Calculated properties

Compound & Space group & Functional & Electronic density of states near the Fermi level (within about 0.2 eV) [states/eV per atom] \\
\hline
NbTi$_2$MoC$_4$ & Cmm2 & DFT (PBE) & 0.814 \\